Computed values

compound & case & theory & remark & gallium-71 quadrupolar coupling C_Q [MHz] \\
\hline
a-InGaZnO$_4$ model prepared by cooling at 3 K/ps & Ga atom (bonded to 4 O; 2.99 Å from the defect) at an O vacancy holding two H (charge 0; as two H on metals; the missing O was bonded to 2 In and 1 Ga; nearest metals Ga at 1.9 Å, In at 2.0 Å, In at 2.5 Å, Zn at 3.1 Å and Ga at 3.4 Å) & HSE06 on r2SCAN geometries & such values missed their lab check; a learned potential made the glass & 13.1 \\